Calculated properties

Compound; Symmetry; Method; R at λ = 450 nm [%]; R at λ = 550 nm [%]; R at λ = 633 nm [%]; R at λ = 650 nm [%]
In2Pd9Sc; P4/mmm; r²SCAN; 63; 64; 56; 56
Ga4Sc2Y; I4/mmm; r²SCAN; 48; 51; 44; 47
MnMoTi2; P4/mmm; r²SCAN; 51; 57; 60; 61
Zn; C2/m; r²SCAN; 84; 77; 74; 73
ScTiIr2; P4/mmm; r²SCAN; 47; 46; 50; 50
Ti2ZrHfP2; I4mm; r²SCAN; 49; 51; 55; 56
Rh3MgSc4; P4/mmm; r²SCAN; 38; 34; 43; 46
In2Ni3Sr; P6/mmm; r²SCAN; 42; 41; 56; 58